Computed values

HSE06, as a correction to r²SCAN+rVV10 predicts that a (110)-oriented tetragonal Ga2SnTe surface [I-42d] has an ionisation energy by HSE06 at the most stable face of 4.68 eV and an electron affinity by HSE06 of 3.80 eV.
HSE06, as a correction to r²SCAN gives a (100)-oriented orthorhombic GaAlN2 surface [Pna21] an ionisation energy by HSE06 at the most stable face of 6.61 eV and an electron affinity by HSE06 of 2.21 eV.
HSE06, as a correction to r²SCAN+rVV10 predicts that a (0001)-oriented rhombohedral Y3ZrO6 surface [R-3] (remark: about 0.4 eV less on a face of like energy; the crystal distorts in a learned potential) has an ionisation energy by HSE06 at the most stable face of 3.33 eV and an electron affinity by HSE06 of 2.90 eV.
HSE06, as a correction to r²SCAN+rVV10 gives the (110) surface of chalcopyrite AgGaSe2 [I-42d] an ionisation energy by HSE06 at the most stable face of 5.99 eV and an electron affinity by HSE06 of 4.47 eV.
HSE06, as a correction to r²SCAN+rVV10 gives the (001) surface of NaLaMgTeO6 [P21/m] (remark: the crystal distorts in a learned potential) an ionisation energy by HSE06 at the most stable face of 7.08 eV and an electron affinity by HSE06 of 1.95 eV.
HSE06, as a correction to r²SCAN+rVV10 gives a (110)-oriented orthorhombic LiGe2N3 surface [Cmc21] an ionisation energy by HSE06 at the most stable face of 6.48 eV and an electron affinity by HSE06 of 1.88 eV.
HSE06, as a correction to r²SCAN+rVV10 predicts that a (10-1)-oriented monoclinic BiSb3S6 surface [P21/m] has an ionisation energy by HSE06 at the most stable face of 5.16 eV and an electron affinity by HSE06 of 3.88 eV.
HSE06, as a correction to r²SCAN+rVV10 predicts that a (001)-oriented orthorhombic Ba2PdO3 surface [Immm] has an ionisation energy by HSE06 at the most stable face of 3.25 eV and an electron affinity by HSE06 of 1.57 eV.